First-principles data

Formula & Functional & Al-F bond length in the transition state (breaking bond) [Å] & Modulus of the imaginary harmonic frequency of the transition structure on a rigid slab [cm^-1] & q$_{ads}$(TS), net Bader charge [e] & E$_{ZPE}$(TS) − E$_{ZPE}$(IS) [eV] \\
\hline
AlFI$_{2}$(a) → AlI$_{2}$(a) + F(a) on the Al-terminated (10$\bar{1}$1) face of Ni$_{2}$Al$_{3}$ & rev-vdW-DF2 & 3.18 & 34 & -1.55 & -0.02 \\